DFT results

crystal, symmetry, functional, mean atomic volume [Å³ per atom]
LaAuO2, No. 166, optPBE-vdW, 20
CdZn5S4Te2, No. 156, Stillinger-Weber (force field), 24